LDA gives a 2D sheet of WSSe (P$\bar{3}$m1, No. 164) (1 layer) (remark: doubtful) an ionization energy of 6.0 eV.
PBEsol gives the (010) surface of BaNCSCl (P21/m) (9.1 Å film) an ionization energy of 5.7 eV.